First-principles data

We ran r²SCAN on an O atom (bonded to 2 Ga and 1 Zn; to 3 Ga and 1 Zn without the defect; 3.12 Å from the defect) at an O vacancy (charge 0; the missing O was bonded to 3 Ga; nearest metals Ga at 1.5 Å, Ga at 1.8 Å, Ga at 2.4 Å, Zn at 3.2 Å and Ga at 3.5 Å) in amorphous Ga-Zn oxide (Ga:Zn = 5:1) (remark: not checked against measurements; a learned potential made the glass; with the core hole its sign may differ) and found that its initial-state ΔBE(O 1s) vs. the O mean in the defect-free film is -0.14 eV and its O 1s binding energy shift in the initial-state approximation, relative to the same atom without the defect is 0.02 eV. When an O atom (bonded to 4 In; 2.99 Å from the defect) at an O vacancy (charge +2; the missing O was bonded to 4 In; nearest metals In at 2.2 Å, In at 2.4 Å, In at 2.7 Å, In at 2.7 Å and In at 3.3 Å) in amorphous In-Ga oxide (In:Ga = 3:1) is calculated with r²SCAN (remark: not checked against measurements; a learned potential made the glass; includes a lasting rearrangement of the glass; without the cell's charged background, about 0.2 eV higher per unit of positive charge; with the core hole its sign may differ), the initial-state ΔBE(O 1s) vs. the O mean in the defect-free film is 0.09 eV and the O 1s binding energy shift in the initial-state approximation, relative to the same atom without the defect is 0.09 eV. We ran r²SCAN on an O atom (of a hydroxyl; neighbours Zn at 2.00 Å (which has 4 O), Zn at 2.05 Å (3 O), Zn at 2.05 Å (6 O); H at 0.980 Å; 0.98 Å from the defect) at interstitial H (charge -1; as a hydroxyl; nearest metals Zn at 2.5 Å, Zn at 2.5 Å, Zn at 2.7 Å, Ga at 2.8 Å and In at 3.1 Å) in amorphous 1:1:2 indium-gallium-zinc oxide (remark: not checked against measurements; a learned potential made the glass; it may ionize in a larger cell; metals trap two of the electrons, and in HSE06 such forms are almost never as stable as charge +1; includes a lasting rearrangement of the glass; without the cell's charged background, about 0.2 eV higher per unit of positive charge; with the core hole its sign may differ) and found that its initial-state ΔBE(O 1s) vs. the O mean in the defect-free film is 0.20 eV and its O 1s binding energy shift in the initial-state approximation, relative to the same atom without the defect is 1.10 eV. We ran r²SCAN on an O atom (bonded to 1 In and 2 Ga; 3.33 Å from the defect) at an O vacancy (charge +2; the missing O was bonded to 2 In and 1 Ga; nearest metals Ga at 2.1 Å, In at 2.2 Å, In at 2.4 Å, Ga at 2.9 Å and Ga at 3.4 Å) in amorphous indium-gallium oxide (1:2 In:Ga) (remark: not checked against measurements; a learned potential made the glass; without the cell's charged background, about 0.2 eV higher per unit of positive charge; with the core hole its sign may differ) and found that its initial-state ΔBE(O 1s) vs. the O mean in the defect-free film is -0.52 eV and its O 1s binding energy shift in the initial-state approximation, relative to the same atom without the defect is 0.06 eV. When an O atom (bonded to 2 In and 2 Zn; 2.84 Å from the defect) at an O vacancy holding one H (charge -1; as H on metal; the missing O was bonded to 1 Ga and 3 Zn; nearest metals Ga at 1.8 Å, Zn at 1.9 Å, Zn at 2.5 Å, Zn at 2.9 Å and Zn at 3.3 Å) in amorphous 2:1:3 indium-gallium-zinc oxide is calculated with r²SCAN (remark: not checked against measurements; a learned potential made the glass; it may ionize in a larger cell; metals trap two of the electrons, and in HSE06 such forms are almost never as stable as charge +1; without the cell's charged background, about 0.2 eV higher per unit of positive charge; with the core hole its sign may differ), the initial-state ΔBE(O 1s) vs. the O mean in the defect-free film is -0.25 eV and the O 1s binding energy shift in the initial-state approximation, relative to the same atom without the defect is 0.00 eV. When an O atom (bonded to 3 Ga; 2.88 Å from the defect) at an O vacancy (charge +2; the missing O was bonded to 3 Ga; nearest metals Ga at 1.4 Å, Ga at 2.2 Å, Ga at 2.4 Å, Ga at 3.4 Å and Ga at 3.5 Å) in amorphous In-Ga oxide (In:Ga = 1:5) is calculated with r²SCAN (remark: not checked against measurements; a learned potential made the glass; the structure isn't a minimum in HSE06; includes a lasting rearrangement of the glass; without the cell's charged background, about 0.2 eV higher per unit of positive charge; with the core hole its sign may differ), the initial-state ΔBE(O 1s) vs. the O mean in the defect-free film is -0.13 eV and the O 1s binding energy shift in the initial-state approximation, relative to the same atom without the defect is 0.09 eV. We ran r²SCAN on an O atom (bonded to 1 Ga and 2 Zn; to 1 Ga and 3 Zn without the defect; 1.77 Å from the defect) at an O vacancy (charge +2; the missing O was bonded to 1 Ga and 2 Zn; nearest metals Ga at 1.8 Å, Zn at 2.1 Å, Zn at 2.5 Å, Zn at 3.2 Å and Zn at 3.6 Å) in amorphous Ga-Zn oxide (Ga:Zn = 1:5) (remark: not checked against measurements; a learned potential made the glass; without the cell's charged background, about 0.2 eV higher per unit of positive charge; with the core hole its sign may differ) and found that its initial-state ΔBE(O 1s) vs. the O mean in the defect-free film is 0.33 eV and its O 1s binding energy shift in the initial-state approximation, relative to the same atom without the defect is 0.07 eV. When an O atom (neighbours Zn at 1.97 Å (which has 4 O), In at 2.09 Å (6 O), In at 2.22 Å (4 O), In at 2.33 Å (6 O); 3.73 Å from the defect) at an O vacancy holding one H (charge -1; as H on metal; the missing O was bonded to 3 In and 1 Ga; nearest metals In at 2.0 Å, Ga at 2.1 Å, In at 2.2 Å, In at 2.2 Å and Zn at 3.3 Å) in amorphous 3:1:2 indium-gallium-zinc oxide is calculated with r²SCAN (remark: not checked against measurements; a learned potential made the glass; it may ionize in a larger cell; metals trap two of the electrons, and in HSE06 such forms are almost never as stable as charge +1; without the cell's charged background, about 0.2 eV higher per unit of positive charge; with the core hole its sign may differ), the initial-state ΔBE(O 1s) vs. the O mean in the defect-free film is -0.34 eV and the O 1s binding energy shift in the initial-state approximation, relative to the same atom without the defect is -0.39 eV. When an O atom (bonded to 2 Ga and 1 Zn; 3.47 Å from the defect) at interstitial H (charge -1; as a hydroxyl; nearest metals Ga at 2.5 Å, Zn at 2.5 Å, Ga at 2.5 Å, Ga at 2.7 Å and Ga at 2.8 Å) in amorphous Ga-Zn oxide (Ga:Zn = 2:1) is calculated with r²SCAN (remark: not checked against measurements; a learned potential made the glass; metals trap two of the electrons; without the cell's charged background, about 0.2 eV higher per unit of positive charge; with the core hole its sign may differ), the initial-state ΔBE(O 1s) vs. the O mean in the defect-free film is -0.20 eV and the O 1s binding energy shift in the initial-state approximation, relative to the same atom without the defect is -0.35 eV. We ran r²SCAN on an O atom (bonded to 2 Ga and 1 Zn; 1.61 Å from the defect) at interstitial H (charge -1; as a hydroxyl; nearest metals Zn at 2.2 Å, Zn at 2.4 Å, Ga at 2.5 Å, Ga at 3.0 Å and Ga at 3.0 Å) in amorphous gallium-zinc oxide (1:1 Ga:Zn) (remark: not checked against measurements; a learned potential made the glass; metals trap two of the electrons; includes a lasting rearrangement of the glass; without the cell's charged background, about 0.2 eV higher per unit of positive charge; with the core hole its sign may differ) and found that its initial-state ΔBE(O 1s) vs. the O mean in the defect-free film is -0.23 eV and its O 1s binding energy shift in the initial-state approximation, relative to the same atom without the defect is 0.30 eV. We ran r²SCAN on an O atom (bonded to 2 In and 2 Zn; 3.72 Å from the defect) at an O vacancy with one H 4.1 Å away (charge -1; as H on metal; the missing O was bonded to 2 In and 2 Zn; the metals nearest to the vacant site are Zn at 1.6 Å, In at 1.8 Å, In at 2.5 Å, In at 3.1 Å and Zn at 3.3 Å) in amorphous indium-zinc oxide (1:1 In:Zn) (remark: not checked against measurements; a learned potential made the glass; metals trap two of the electrons, and in HSE06 such forms are almost never as stable as charge +1; without the cell's charged background, about 0.2 eV higher per unit of positive charge; with the core hole its sign may differ) and found that its initial-state ΔBE(O 1s) vs. the O mean in the defect-free film is 0.50 eV and its O 1s binding energy shift in the initial-state approximation, relative to the same atom without the defect is 0.03 eV. We ran r²SCAN on an O atom (bonded to 4 In; 3.05 Å from the defect) at an O vacancy (charge +2; the missing O was bonded to 2 In and 1 Ga; nearest metals Ga at 2.0 Å, In at 2.3 Å, In at 2.6 Å, Ga at 2.9 Å and Ga at 3.7 Å) in amorphous In-Ga oxide (In:Ga = 2:1) (remark: not checked against measurements; a learned potential made the glass; without the cell's charged background, about 0.2 eV higher per unit of positive charge; with the core hole its sign may differ) and found that its initial-state ΔBE(O 1s) vs. the O mean in the defect-free film is -0.04 eV and its O 1s binding energy shift in the initial-state approximation, relative to the same atom without the defect is 0.10 eV. When an O atom (bonded to 1 In, 2 Ga and 1 Zn; to 1 In, 1 Ga and 1 Zn without the defect; 2.48 Å from the defect) at an O vacancy holding one H (charge -1; as H on metal; the missing O was bonded to 1 In, 1 Ga and 1 Zn; nearest metals Ga at 1.5 Å, In at 1.8 Å, Zn at 2.3 Å, In at 3.4 Å and Ga at 3.6 Å) in amorphous In-Ga-Zn oxide (In:Ga:Zn = 1:4:1) is calculated with r²SCAN (remark: not checked against measurements; a learned potential made the glass; metals trap two of the electrons, and in HSE06 such forms are almost never as stable as charge +1; without the cell's charged background, about 0.2 eV higher per unit of positive charge; with the core hole its sign may differ), the initial-state ΔBE(O 1s) vs. the O mean in the defect-free film is -0.35 eV and the O 1s binding energy shift in the initial-state approximation, relative to the same atom without the defect is -0.05 eV. We ran r²SCAN on an O atom (bonded to 2 In and 2 Zn; 2.98 Å from the defect) at interstitial H (charge +1; as a hydroxyl; nearest metals Ga at 2.6 Å, In at 2.7 Å, In at 2.7 Å, Zn at 3.2 Å and Ga at 3.2 Å) in amorphous 2:3:1 indium-gallium-zinc oxide (remark: not checked against measurements; a learned potential made the glass; includes a lasting rearrangement of the glass; without the cell's charged background, about 0.2 eV higher per unit of positive charge; with the core hole its sign may differ) and found that its initial-state ΔBE(O 1s) vs. the O mean in the defect-free film is -0.44 eV and its O 1s binding energy shift in the initial-state approximation, relative to the same atom without the defect is -0.08 eV. We ran r²SCAN on an O atom (bonded to 4 Zn; 3.17 Å from the defect) at interstitial H (charge +1; as a hydroxyl; nearest metals Zn at 2.5 Å, Zn at 2.6 Å, Zn at 2.6 Å, Zn at 2.7 Å and Zn at 2.9 Å) in amorphous indium-zinc oxide (1:2 In:Zn) (remark: not checked against measurements; a learned potential made the glass; without the cell's charged background, about 0.2 eV higher per unit of positive charge; with the core hole its sign may differ) and found that its initial-state ΔBE(O 1s) vs. the O mean in the defect-free film is 0.26 eV and its O 1s binding energy shift in the initial-state approximation, relative to the same atom without the defect is -0.02 eV. When an O atom (bonded to 1 In, 1 Ga and 1 Zn; 3.94 Å from the defect) at an O vacancy holding one H (charge +1; as H on metal; the missing O was bonded to 3 In; nearest metals In at 2.1 Å, In at 2.3 Å, In at 2.5 Å, Zn at 3.4 Å and In at 3.5 Å) in amorphous 5:1:6 indium-gallium-zinc oxide is calculated with r²SCAN (remark: not checked against measurements; a learned potential made the glass; without the cell's charged background, about 0.2 eV higher per unit of positive charge; with the core hole its sign may differ), the initial-state ΔBE(O 1s) vs. the O mean in the defect-free film is 0.32 eV and the O 1s binding energy shift in the initial-state approximation, relative to the same atom without the defect is 0.11 eV. When an O atom (bonded to 1 In and 2 Ga; 1.90 Å from the defect) at interstitial H (charge +1; as a hydroxyl; nearest metals Ga at 2.4 Å, Ga at 2.5 Å, Ga at 2.5 Å, Ga at 2.6 Å and In at 3.2 Å) in amorphous In-Ga oxide (In:Ga = 1:1) is calculated with r²SCAN (remark: not checked against measurements; a learned potential made the glass; without the cell's charged background, about 0.2 eV higher per unit of positive charge; with the core hole its sign may differ), the initial-state ΔBE(O 1s) vs. the O mean in the defect-free film is 0.08 eV and the O 1s binding energy shift in the initial-state approximation, relative to the same atom without the defect is 0.45 eV. We ran r²SCAN on an O atom (bonded to 2 In and 2 Zn; 2.92 Å from the defect) at an O vacancy holding two H (charge +2; as one H on metal and a hydroxyl; the missing O was bonded to 3 In and 1 Zn; nearest metals In at 2.2 Å, In at 2.4 Å, Zn at 2.5 Å, In at 3.1 Å and In at 3.2 Å) in amorphous In-Ga-Zn oxide (In:Ga:Zn = 1:3:6) (remark: not checked against measurements; a learned potential made the glass; without the cell's charged background, about 0.2 eV higher per unit of positive charge; with the core hole its sign may differ) and found that its initial-state ΔBE(O 1s) vs. the O mean in the defect-free film is 0.66 eV and its O 1s binding energy shift in the initial-state approximation, relative to the same atom without the defect is 0.45 eV. When an O atom (bonded to 3 Ga; 2.91 Å from the defect) at an O vacancy (charge +2; the missing O was bonded to 3 Ga; nearest metals Ga at 1.9 Å, Ga at 2.2 Å, Ga at 2.9 Å, Ga at 3.0 Å and Ga at 3.2 Å) in Ga2O3 in the amorphous phase is calculated with r²SCAN (remark: not checked against measurements; a learned potential made the glass; includes a lasting rearrangement of the glass; without the cell's charged background, about 0.2 eV higher per unit of positive charge; with the core hole its sign may differ), the initial-state ΔBE(O 1s) vs. the O mean in the defect-free film is 0.26 eV and the O 1s binding energy shift in the initial-state approximation, relative to the same atom without the defect is -0.35 eV. We ran r²SCAN on an O atom (bonded to 1 In and 3 Zn; 3.17 Å from the defect) at an O vacancy holding one H (charge -1; as H on metal; the missing O was bonded to 2 In and 2 Zn; nearest metals Zn at 1.9 Å, In at 1.9 Å, Zn at 2.1 Å, In at 2.4 Å and Zn at 2.7 Å) in amorphous In-Zn oxide (In:Zn = 1:3) (remark: not checked against measurements; a learned potential made the glass; it may ionize in a larger cell; metals trap two of the electrons, and in HSE06 such forms are almost never as stable as charge +1; without the cell's charged background, about 0.2 eV higher per unit of positive charge; with the core hole its sign may differ) and found that its initial-state ΔBE(O 1s) vs. the O mean in the defect-free film is -0.02 eV and its O 1s binding energy shift in the initial-state approximation, relative to the same atom without the defect is -0.17 eV. We ran r²SCAN on an O atom (bonded to 1 In and 2 Ga; 3.12 Å from the defect) at interstitial H (charge +1; as a hydroxyl; nearest metals Ga at 2.5 Å, In at 2.7 Å, Zn at 2.8 Å, Ga at 3.1 Å and In at 3.1 Å) in amorphous 3:2:1 indium-gallium-zinc oxide (remark: not checked against measurements; a learned potential made the glass; includes a lasting rearrangement of the glass; without the cell's charged background, about 0.2 eV higher per unit of positive charge; with the core hole its sign may differ) and found that its initial-state ΔBE(O 1s) vs. the O mean in the defect-free film is 0.34 eV and its O 1s binding energy shift in the initial-state approximation, relative to the same atom without the defect is 0.08 eV. We ran r²SCAN on an O atom (neighbours Ga at 1.94 Å (which has 3 O), In at 2.05 Å (4 O), In at 2.30 Å (6 O), In at 2.33 Å (6 O); 3.17 Å from the defect) at an O vacancy holding one H (charge -1; as H on metal; the missing O was bonded to 2 In, 1 Ga and 1 Zn; nearest metals In at 1.7 Å, Ga at 1.8 Å, Zn at 2.3 Å, In at 2.5 Å and Zn at 3.8 Å) in amorphous 4:1:1 indium-gallium-zinc oxide (remark: not checked against measurements; a learned potential made the glass; metals trap two of the electrons, and in HSE06 such forms are almost never as stable as charge +1; without the cell's charged background, about 0.2 eV higher per unit of positive charge; with the core hole its sign may differ) and found that its initial-state ΔBE(O 1s) vs. the O mean in the defect-free film is 0.35 eV and its O 1s binding energy shift in the initial-state approximation, relative to the same atom without the defect is 0.17 eV. We ran r²SCAN on an O atom (bonded to 2 In and 2 Zn; 3.82 Å from the defect) at interstitial H (charge +1; as a hydroxyl; nearest metals Ga at 2.4 Å, Ga at 2.5 Å, Ga at 2.5 Å, Zn at 2.6 Å and In at 3.1 Å) in amorphous 1:3:2 indium-gallium-zinc oxide (remark: not checked against measurements; a learned potential made the glass; without the cell's charged background, about 0.2 eV higher per unit of positive charge; with the core hole its sign may differ) and found that its initial-state ΔBE(O 1s) vs. the O mean in the defect-free film is -0.21 eV and its O 1s binding energy shift in the initial-state approximation, relative to the same atom without the defect is 0.31 eV. When an O atom (bonded to 3 In; to 4 In without the defect; 2.52 Å from the defect) at an O vacancy (charge +2; the missing O was bonded to 3 In; nearest metals In at 2.1 Å, In at 2.2 Å, In at 2.5 Å, In at 3.4 Å and In at 3.8 Å) in In2O3 in the amorphous phase is calculated with r²SCAN (remark: not checked against measurements; a learned potential made the glass; without the cell's charged background, about 0.2 eV higher per unit of positive charge; with the core hole its sign may differ), the initial-state ΔBE(O 1s) vs. the O mean in the defect-free film is -0.65 eV and the O 1s binding energy shift in the initial-state approximation, relative to the same atom without the defect is -0.02 eV. When an O atom (neighbours Zn at 1.90 Å (which has 3 O), Zn at 1.94 Å (4 O), Zn at 1.98 Å (4 O), Zn at 2.03 Å (4 O); 3.02 Å from the defect) at an O vacancy (charge 0; the missing O was bonded to 1 In and 3 Zn; nearest metals In at 2.1 Å, Zn at 2.2 Å, Zn at 2.5 Å, Zn at 2.7 Å and Zn at 3.1 Å) in amorphous indium-zinc oxide (1:5 In:Zn) is calculated with r²SCAN (remark: not checked against measurements; a learned potential made the glass; it may ionize in a larger cell; with the core hole its sign may differ), the initial-state ΔBE(O 1s) vs. the O mean in the defect-free film is 0.39 eV and the O 1s binding energy shift in the initial-state approximation, relative to the same atom without the defect is 0.58 eV. We ran r²SCAN on an O atom (neighbours Ga at 1.83 Å (which has 4 O), Ga at 1.95 Å (5 O), Zn at 2.14 Å (4 O), Zn at 2.37 Å (5 O); 2.97 Å from the defect) at an O vacancy (charge +2; the missing O was bonded to 2 Ga and 1 Zn; nearest metals Zn at 2.8 Å, Ga at 2.9 Å, Ga at 3.0 Å, Zn at 3.0 Å and Ga at 3.3 Å) in amorphous gallium-zinc oxide (1:2 Ga:Zn) (remark: not checked against measurements; a learned potential made the glass; includes a lasting rearrangement of the glass; without the cell's charged background, about 0.2 eV higher per unit of positive charge; with the core hole its sign may differ) and found that its initial-state ΔBE(O 1s) vs. the O mean in the defect-free film is 0.40 eV and its O 1s binding energy shift in the initial-state approximation, relative to the same atom without the defect is 0.54 eV. When an O atom (bonded to 2 In and 1 Zn; 3.04 Å from the defect) at interstitial H (charge -1; as a hydroxyl; nearest metals Zn at 2.4 Å, Zn at 2.5 Å, In at 2.7 Å, In at 3.0 Å and Zn at 3.1 Å) in amorphous 5:1:3 indium-gallium-zinc oxide is calculated with r²SCAN (remark: not checked against measurements; a learned potential made the glass; it may ionize in a larger cell; metals trap two of the electrons, and in HSE06 such forms are almost never as stable as charge +1; without the cell's charged background, about 0.2 eV higher per unit of positive charge; with the core hole its sign may differ), the initial-state ΔBE(O 1s) vs. the O mean in the defect-free film is -0.26 eV and the O 1s binding energy shift in the initial-state approximation, relative to the same atom without the defect is 0.22 eV. When an O atom (bonded to 2 In, 1 Ga and 1 Zn; to 1 In, 1 Ga and 1 Zn without the defect; 3.32 Å from the defect) at an O vacancy with one H 3.6 Å away (charge -1; as H on metal; the missing O was bonded to 2 In and 1 Zn; the metals nearest to the vacant site are Zn at 1.4 Å, Ga at 1.5 Å, In at 2.4 Å, Zn at 2.9 Å and Zn at 3.5 Å) in amorphous phase of InGaZnO4 (3 K/ps quench) is calculated with r²SCAN (remark: not checked against measurements; a learned potential made the glass; metals trap two of the electrons, and in HSE06 such forms are almost never as stable as charge +1; without the cell's charged background, about 0.2 eV higher per unit of positive charge; with the core hole its sign may differ), the initial-state ΔBE(O 1s) vs. the O mean in the defect-free film is 0.41 eV and the O 1s binding energy shift in the initial-state approximation, relative to the same atom without the defect is 0.00 eV.